Computed values

hafnium ruthenium arsenide HfRu2As2 (I4/mmm, no. 139) by HSE06 => energy of formation -0.54 eV/atom
In2AsN (P4/mmm), at 6 GPa by r2SCAN => density of states within about 0.2 eV of the Fermi level 0.374 states/eV per atom, mean Fermi velocity 5.329 10⁵ m/s
Ba2SrCa7Cd2 (I4mm) by HSE06 => density of states within about 0.4 eV of the Fermi level 0.856 states/eV per atom
Ag-Au-In compound Ag2AuIn (F-43m, no. 216) by WC => volume 18.1 Å³/atom
CdSiF6 (Fm-3m, no. 225) by HSE06 => volume 15.1 Å³/atom
Mn-Pd-Fe compound Mn4Pd3Fe (P4/mmm, no. 123) by PET-OMat-S (machine-learned potential) => volume 14.2 Å³/atom
calcium zinc selenide Ca4ZnSe5 (R-3m, no. 166) by OFR2 => mean electron mass 0.61 m_e
gallium aluminum nitride GaAlN2 (C2/m, no. 12), on the lattice of ScAlN2 by HSE06 => calculated smallest direct gap 3.018 eV